Simulation summary

## Zr3ScV4Ge4 (space group I4mm)
DFT-LDA results
N(E) within ~0.4 eV of E_F: 0.670 states/eV per atom

## AgGaPt2 (space group Fmmm, #69)
DFT-LDA results
N(E) within ~0.4 eV of E_F: 0.267 states/eV per atom

## Lu3ScB8 (space group P6/mmm), +2% biaxial strain in the (11-20) plane
OFR2 results
N(E) within ~0.4 eV of E_F: 0.289 states/eV per atom
E_strain: 11.81 meV atom⁻¹
average in-plane normal stress (+ tensile, − compressive): 8.532 GPa

## AuCuIn4 (space group P4/mmm)
PBEsol+D3 results
N(E) within ~0.4 eV of E_F: 0.334 states/eV per atom

## AlBiSe2 (space group C2/c, #15), same cell size and shape as AlBiS2
HSE results
N(E) within ~0.4 eV of E_F: 0.103 states/eV per atom

## NbSi2 (space group P21/m, #11)
r2SCAN-L results
N(E) within ~0.4 eV of E_F: 0.390 states/eV per atom

## Co9TaTi2 (space group P-3m1, #164)
v2-sregTM results
N(E) within ~0.4 eV of E_F: 1.113 states/eV per atom

## Al6Fe2Ti3Zr (space group R3m, #160)
GGA-PBEsol results
N(E) within ~0.4 eV of E_F: 1.033 states/eV per atom
near-E_F spin polarization: -6.60 %
maximum zone-centre phonon frequency ω_max of the modelled cell: 530.0 1/cm
largest local magnetic moment (spin contribution): 1.454 μ_B
ΔE_mix vs. R-3m Zr2FeAl3 and R-3m Ti2FeAl3: 5.845 meV atom⁻¹

## Ba3Hf3P4Sb2 (space group P-1, #2)
optB86b-vdW results
N(E) within ~0.4 eV of E_F: 0.274 states/eV per atom

## Hf3ZrZn2N2 (space group Cm)
GGA-PBEsol results
N(E) within ~0.4 eV of E_F: 0.439 states/eV per atom
G_H: 80.27 GPa
Hill Young's modulus E_H: 204.1 GPa
maximum zone-centre phonon frequency ω_max of the modelled cell: 554.4 1/cm
ΔE_mix vs. R-3m Hf2ZnN and R-3m Zr2ZnN: -2.668 meV atom⁻¹
Voigt-Reuss-Hill Poisson ratio ν_VRH: 0.271

## AlCuPt2 (space group P4/mmm, #123)
DFT-LDA results
N(E) within ~0.4 eV of E_F: 0.209 states/eV per atom

## CoNi2Pt6Zn3 (space group C2/m, #12), same cell size and shape as Mg3Pt6CoNi2
HSE results
N(E) within ~0.4 eV of E_F: 0.257 states/eV per atom
near-E_F spin polarization: -19.51 %
largest local magnetic moment (spin contribution): 2.608 μ_B